Calculated properties

| Compound | Case | Functional | Remark | ¹⁷O QCC (C_Q) [MHz] |
|---|---|---|---|---|
| InGaZnO4 (amorphous, quench rate = 270 K/ps) | O atom (bonded to 2 Ga and 2 Zn at 1.90 to 2.26 Å), quenched structure 3, no defects | LAK on r2SCAN geometries | such values missed their lab check; a learned potential made the glass | 4.21 |